Computed values

Calculations on orthorhombic SrAu₂SnSe₄ (space group No. 23) with DFT-r2SCAN yield a cell length a of 6.814 angstrom, a b-axis lattice constant of 7.923 angstrom, a lattice parameter c of 8.525 angstrom, a ρ of 6.611 g/cm^3, an average nearest-neighbour interatomic distance of 2.550 angstrom and a smallest interatomic separation of 2.441 angstrom.